DFT results

According to optB88-vdW//r2SCAN+rVV10, the reaction HfCl4 → HfCl3* + Cl* at a full inhibitor layer of 1-octanethiol (bound by OctSH → C8H17S* + ½ H2; 6.1 per nm²), less one molecule per cell, on clean (110) surface of tungsten (1.48 nm² supercell) (remark: not checked against measurements; the inhibitors move aside, over an unknown barrier; the top may be a constrained point on the way into the layer) has an apparent barrier (transition state vs. separated reactants) of 0.63 eV and a transition-state energy difference between the inhibited and uninhibited surfaces (inhibited − uninhibited, each at its best site) of 3.08 eV.
At the ωB97M-V//r2SCAN+rVV10 level, the reaction Hf(NMe2)4 → HfC8H24N4(H)* (in which the surface's O-H bond parts, with what it took from the surface in brackets; Hf(NMe2)4 = tetrakis(dimethylamido)hafnium) at a full inhibitor layer of CF3C2H4SH (bound by CF3C2H4SH + OH* → C3H4SF3* + H2O; 3.3 per nm²) on amorphous HfO<sub>2</sub> with 6.7×10¹⁴ OH/cm² (1.19 nm² supercell) (remark: not checked against measurements; one patch of a glass that a learned potential made) shows a reaction energy to the adsorbed products, relative to the separated reactants of -1.65 eV.
At the ωB97M-V//r2SCAN+rVV10 level, the reaction O-H* + HfCl4 → O-HfCl3* + HCl at a full inhibitor layer of phenol (bound by phenol + OH* → C6H5O* + H2O; 4.1 per nm²), less one molecule per cell, on amorphous SiO<sub>2</sub> with 4.1×10¹⁴ OH/cm² (1.45 nm² supercell) (remark: not checked against measurements; one patch of a glass that a learned potential made; the slab has a lower form) shows an apparent barrier (transition state vs. separated reactants) of 0.47 eV, an activation barrier from the adsorbed state of 1.16 eV, a transition-state energy difference between the inhibited and uninhibited surfaces (inhibited − uninhibited, each at its best site) of 1.18 eV, a reaction energy to the adsorbed products, relative to the separated reactants of -0.15 eV and a ΔE<sub>rxn</sub> (separated reactants → separated products) of -0.10 eV.
At the rev-vdW-DF2//r2SCAN+rVV10 level, the reaction [C6H6N]* + CCTBA → [C6H6N]Co2(CO)5(C6H10)* + CO (CCTBA = dicobalt hexacarbonyl tert-butylacetylene) at a full inhibitor layer of aniline (bound by aniline → C6H6N* + ½ H2; 4.5 per nm²) on clean TiN(100) (1.78 nm² supercell) (remark: not checked against measurements; from a constrained structure, not a true saddle) shows an apparent barrier (transition state vs. separated reactants) of 5.47 eV and an activation barrier from the adsorbed state of 6.01 eV.